compound	space group	system	theory	remark	result
ScTaO₄	No. 4	+1% axial strain in the [100] direction	PBE	doubtful	hole mass (harmonic mean over directions) 3.040 m_e
MnTiO₃	No. 74	-	PBE	not the ground state; doubtful	hole mass (harmonic mean over directions) 1.831 m_e
CdSn₂ZnO₄	No. 129	-	PBE+D3(BJ)	-	hole mass (harmonic mean over directions) 0.662 m_e
ordered Hg₀.₁₂₅Zn₀.₈₇₅Te	No. 6	(010) biaxial strain, ε = -1.5%	r2SCAN	-	hole mass (harmonic mean over directions) 0.243 m_e; energy relative to the unstrained cell 4.118 meV/atom; mean in-plane stress, positive in tension -1.449 GPa
h-BN	P63/mmc	+2% biaxial strain in the (0001) plane	r2SCAN	doubtful	hole mass (harmonic mean over directions) 1.015 m_e
Sr₃ReH₇	No. 194	+3% axial strain in the [0001] direction	PBEsol	-	hole mass (harmonic mean over directions) 2.357 m_e; energy relative to the unstrained cell 3.279 meV/atom; uniaxial stress, positive in tension 2.571 GPa
SnWO₅	No. 6	(001) biaxial strain, ε = +1.6%	r2SCAN	-	hole mass (harmonic mean over directions) 2.112 m_e; energy relative to the unstrained cell 5.663 meV/atom; mean in-plane stress, positive in tension 4.160 GPa
HfZrSeS₃O₂	-	2D slab, strained +1% along both in-plane axes	LDA	-	hole mass (harmonic mean over directions) 0.358 m_e; energy relative to the unstrained cell 1.611 meV/atom; mean in-plane stress, positive in tension 1.331 N/m